* SiOCH model surface of methylated a-SiO2 (2.8 Si-CH3/nm², 1.4 OH/nm²), (cyclopentadienyl)trimethoxohafnium adsorbed, in-plane cell area 1.45 nm²: transition-state theory on r2SCAN+rVV10 (remark: not checked against measurements; one patch of a glass that a learned potential made; the slab may have a lower form) Arrhenius E_des for intact molecular desorption at 250 °C 0.99 eV, log10 A (s⁻¹), molecular desorption, 250 °C 21.7, log10 of the rate coefficient for molecular desorption in s⁻¹ at 150 °C 9.8, log10 of the rate coefficient for molecular desorption in s⁻¹ at 250 °C 12.1